First-principles data

corundum-type In2O3(0001) (R-3c), 4.9 Å film; PBE; surface energy: 1.06 J/m²